Calculated properties

Crystal  Space group  Functional  Remark  Enthalpy of mixing ΔH_mix with respect to pure P63/mmc lithium and P63/mmc yttrium [meV atom⁻¹]
Li5Y3  Amm2  PET-OMat-S (machine-learned potential)  doubtful: the cell and its end members may not have kept one structure  162.0